Computed values

With DFT (LDA), we obtain for monoclinic HfO2 (P21/c) alloyed with Ce at 12.5% of the metal sites (zero pressure, one Hf28Ce4O64 SQS) a shortest pseudocubic lattice parameter of 5.116 Å, a second-longest pseudocubic lattice parameter of 5.179 Å and a largest of the three pseudocubic cell lengths of 5.265 Å. With LC-ωPBE-D3(BJ)/SMD//B3LYP-D4 with no outer waters and a literature proton hydration energy, we obtain for the aqueous half-reaction [Co(H2O2)(O2)(H2O)4]⁺ + e⁻ ⇌ [Co(HO2)2(H2O)3] + H2O (ligand, in any protonation state: peroxide) (remark: the same calculation in ωB97M-V/SMD missed its lab check; the method's mean absolute error on like measurements is 0.44 V; a ligand is largely a radical, so the oxidation state is only formal) a standard electrode potential vs SHE of 0.40 V.